Calculated properties

Task: estimate the DFT-r2SCAN result for MgY2Cu2 [P4/mbm] (remark: doubtful).
Answer: electronic DOS in a window of about ±0.2 eV centered on the Fermi energy 0.923 states/eV per atom

Q: What does DFT-HSE06 give for Zr3VN4 [Pm-3m] (remark: not the ground state)?
A: The calculated band gap is 0.0 eV.

Q: What does HSE12s give for the (101) V5Mo4Rh surface [P4/mmm] (11.9 Å film) (remark: doubtful: it includes the strain energy of another functional's geometry)?
A: The surface energy σ is 3.2 J/m2.

Q: What does DFT-r2SCAN give for a neutral nickel-site vacancy in VFe2Ni [P4/mmm] (32-atom cell) (remark: doubtful)?
A: The electronic DOS in a window of about ±0.4 eV centered on the Fermi energy is 0.596 states/eV per atom, the near-E_F spin polarization is -82.62 %, the net spin magnetization integrated over the cell is 22.19 μ_B and the largest local spin magnetic moment μ_spin is 2.509 μ_B.

Q: What does r²SCAN+SOC give for ScRh2Si [I4/mmm] (remark: doubtful: it includes the strain energy of another functional's geometry)?
A: The E_form is -1.0 eV per atom.

Task: estimate the DFT-PBEsol result for a neutral B interstitial in HfMoN2 [P-6m2] (32-atom cell, from the pure elements).
Answer: energy of formation 1.4 eV

Q: What does SCAN+rVV10 give for a phosphorus atom occupying a carbon lattice site (site 6 of 6) in GeSiC3 [Cm] (1 in 18)?
A: The electronic DOS in a window of about ±0.4 eV centered on the Fermi energy is 0.128 states/eV per atom.

Task: estimate the r²SCAN+SOC result for Pt4AuSn [P2_1/m].
Answer: electronic DOS in a window of about ±0.4 eV centered on the Fermi energy 0.508 states/eV per atom

Task: estimate the DFT-r2SCAN result for Bi substituting for Te (site 3 of 7) in W3MoSeTe7 [P3m1] (1 in 21) (remark: doubtful: the moment doesn't fit the electron count, so bands are partly filled on this k-mesh).
Answer: net spin magnetization integrated over the cell 0.611 μ_B and largest local spin magnetic moment μ_spin 0.124 μ_B

Task: estimate the DFT-HSE06 result for the (010) surface of KBa2BiO5 [Immm] (12.9 Å film).
Answer: nearest-neighbor distance averaged over all atoms 2.251 Å, extent of the slab's atomic coordinates along the surface normal 12.01 Å and separation of the closest pair of atoms 2.063 Å

Q: What does MVS give for Li2AgAsSe3S [Cm]?
A: The hole effective mass (harmonic mean over directions) is 1.353 m_0.

Q: What does r²SCAN+D3(BJ)+SOC give for the (001) Mg5YAg6 surface [P2/m] (14.2 Å film)?
A: The surface energy σ is 1.2 J/m2.